Simulation summary

Crystal; Space group; Case; Method; Remark; Result
WC-type NbN; -; neutral Nb vacancy, calculated in a cell of 36 atoms; r²SCAN+rVV10; doubtful; DOS within ~0.4 eV of EF 0.172 states/eV per atom
CaFeOS; P63mc, #186; -; AM05; not the ground state; "DOS within ~0.4 eV of EF 0.620 states/eV per atom; spin polarisation near the Fermi level -78.60 %; maximum spin magnetic moment on a single atom 3.374 Bohr magnetons"
NiCuAl2; P4/mmm; -; DFT-LDA; doubtful: the average over energy may be far from the value at the Fermi level itself, and can even change the other way; DOS within ~0.4 eV of EF 0.237 states/eV per atom
SbTaS2Se2; P-6m2, #187; -; GGA-PBE; -; DOS within ~0.4 eV of EF 0.548 states/eV per atom
Si2CGe; Cm; N substituting for C (site 1 of 2), 25% N; r2SCAN meta-GGA; -; DOS within ~0.4 eV of EF 0.142 states/eV per atom
Sn2CSi; P3m1; N substituting for C, 11.1% N; GGA-PBE; -; DOS within ~0.4 eV of EF 0.215 states/eV per atom
W3NbSe2Te6; Pm, #6; -; r²SCAN+rVV10; -; DOS within ~0.4 eV of EF 0.280 states/eV per atom
TaSnSe4; P-3m1; -; optB88-vdW; -; DOS within ~0.4 eV of EF 0.322 states/eV per atom
AgAl6; C2/m, #12; -; GGA-PBE; -; DOS within ~0.4 eV of EF 0.391 states/eV per atom
parkerite-type Rh3Bi2S2; -; -; GGA-PBEsol; -; DOS within ~0.4 eV of EF 0.499 states/eV per atom
NbSe2; P63/mmc, #194; neutral Nb vacancy, calculated in a cell of 24 atoms; DFT-LDA; -; DOS within ~0.4 eV of EF 0.596 states/eV per atom
MnFeNi6; P4/mmm; -; GGA-PBEsol; -; "DOS within ~0.4 eV of EF 0.815 states/eV per atom; spin polarisation near the Fermi level -21.91 %; maximum spin magnetic moment on a single atom 3.127 Bohr magnetons"